Crystal	Symmetry	Method	Result
Cs3Co2F9	C2/c	r2SCAN+U	rms displacement along one axis at 298 K (Cs) 0.149 Å; rms displacement along one axis at 298 K (Co) 0.123 Å; rms displacement along one axis at 298 K (F) 0.149 Å
BaBe2Si2O7	Pnma	r²SCAN	rms displacement along one axis at 298 K (Ba) 0.094 Å; rms displacement along one axis at 298 K (Be) 0.074 Å; rms displacement along one axis at 298 K (Si) 0.061 Å; rms displacement along one axis at 298 K (O) 0.080 Å
GdZnSn2	P4/nmm	r²SCAN	rms displacement along one axis at 298 K (Gd) 0.092 Å; rms displacement along one axis at 298 K (Zn) 0.174 Å; rms displacement along one axis at 298 K (Sn) 0.144 Å
LiSm2OsO6	P21/c	r²SCAN	rms displacement along one axis at 298 K (Li) 0.122 Å; rms displacement along one axis at 298 K (Sm) 0.072 Å; rms displacement along one axis at 298 K (Os) 0.058 Å; rms displacement along one axis at 298 K (O) 0.081 Å
Sr6GaRu2O12	C2/m	r²SCAN	rms displacement along one axis at 298 K (Sr) 0.080 Å; rms displacement along one axis at 298 K (Ga) 0.061 Å; rms displacement along one axis at 298 K (Ru) 0.054 Å; rms displacement along one axis at 298 K (O) 0.094 Å
RbRa2Ni2F9	R3m	r2SCAN+U	rms displacement along one axis at 298 K (Rb) 0.114 Å; rms displacement along one axis at 298 K (Ra) 0.090 Å; rms displacement along one axis at 298 K (Ni) 0.081 Å; rms displacement along one axis at 298 K (F) 0.114 Å
Y3GaO6	Cmc21	r²SCAN	rms displacement along one axis at 298 K (Y) 0.065 Å; rms displacement along one axis at 298 K (Ga) 0.067 Å; rms displacement along one axis at 298 K (O) 0.077 Å
MnVF4	Cmmm	r2SCAN+U	rms displacement along one axis at 298 K (Mn) 0.090 Å; rms displacement along one axis at 298 K (V) 0.081 Å; rms displacement along one axis at 298 K (F) 0.114 Å
NaNdS2	R-3m	r²SCAN	rms displacement along one axis at 298 K (Na) 0.140 Å; rms displacement along one axis at 298 K (Nd) 0.090 Å; rms displacement along one axis at 298 K (S) 0.095 Å
La2TiS5	Pnma	r²SCAN	rms displacement along one axis at 298 K (La) 0.080 Å; rms displacement along one axis at 298 K (Ti) 0.083 Å; rms displacement along one axis at 298 K (S) 0.086 Å
Ag2NiInF8	P2/m	r2SCAN+U	rms displacement along one axis at 298 K (Ag) 0.122 Å; rms displacement along one axis at 298 K (Ni) 0.108 Å; rms displacement along one axis at 298 K (In) 0.109 Å; rms displacement along one axis at 298 K (F) 0.156 Å
CuTi2O2(PO4)2	P21/c	r²SCAN	rms displacement along one axis at 298 K (Cu) 0.087 Å; rms displacement along one axis at 298 K (Ti) 0.068 Å; rms displacement along one axis at 298 K (P) 0.065 Å; rms displacement along one axis at 298 K (O) 0.094 Å
zinc titanium nitride (ZnTiN2)	I-42d	r²SCAN	rms displacement along one axis at 298 K (Zn) 0.079 Å; rms displacement along one axis at 298 K (Ti) 0.064 Å; rms displacement along one axis at 298 K (N) 0.075 Å
Ba2Sr2BiSbO	I4mm	r2SCAN+rVV10	rms displacement along one axis at 298 K (Ba) 0.114 Å; rms displacement along one axis at 298 K (Sr) 0.099 Å; rms displacement along one axis at 298 K (Bi) 0.100 Å; rms displacement along one axis at 298 K (Sb) 0.099 Å; rms displacement along one axis at 298 K (O) 0.128 Å
Co4Ga3Al	P4/mmm	r²SCAN	rms displacement along one axis at 298 K (Co) 0.065 Å; rms displacement along one axis at 298 K (Ga) 0.064 Å; rms displacement along one axis at 298 K (Al) 0.064 Å
AuF	Pnma	r2SCAN+rVV10	rms displacement along one axis at 298 K (Au) 0.093 Å; rms displacement along one axis at 298 K (F) 0.117 Å
LaAuIn	P-62m	r²SCAN	rms displacement along one axis at 298 K (La) 0.092 Å; rms displacement along one axis at 298 K (Au) 0.101 Å; rms displacement along one axis at 298 K (In) 0.096 Å
Rb2HgO2	I4/mmm	r²SCAN	rms displacement along one axis at 298 K (Rb) 0.139 Å; rms displacement along one axis at 298 K (Hg) 0.132 Å; rms displacement along one axis at 298 K (O) 0.148 Å
nickel molybdate (NiMoO4)	Cmcm	r2SCAN+U	rms displacement along one axis at 298 K (Ni) 0.075 Å; rms displacement along one axis at 298 K (Mo) 0.070 Å; rms displacement along one axis at 298 K (O) 0.091 Å
BaNiCr2O8	R-3	r2SCAN+U	rms displacement along one axis at 298 K (Ba) 0.104 Å; rms displacement along one axis at 298 K (Ni) 0.082 Å; rms displacement along one axis at 298 K (Cr) 0.078 Å; rms displacement along one axis at 298 K (O) 0.103 Å
ZnRh2Se4	Fd-3m	r²SCAN	rms displacement along one axis at 298 K (Zn) 0.096 Å; rms displacement along one axis at 298 K (Rh) 0.068 Å; rms displacement along one axis at 298 K (Se) 0.076 Å
Ca4Bi2O9	P-3c1	r²SCAN	rms displacement along one axis at 298 K (Ca) 0.080 Å; rms displacement along one axis at 298 K (Bi) 0.065 Å; rms displacement along one axis at 298 K (O) 0.087 Å
CrNbO4	C2/m	r2SCAN+U	rms displacement along one axis at 298 K (Cr) 0.058 Å; rms displacement along one axis at 298 K (Nb) 0.056 Å; rms displacement along one axis at 298 K (O) 0.079 Å
LaNi2In	Pmma	r²SCAN	rms displacement along one axis at 298 K (La) 0.099 Å; rms displacement along one axis at 298 K (Ni) 0.102 Å; rms displacement along one axis at 298 K (In) 0.097 Å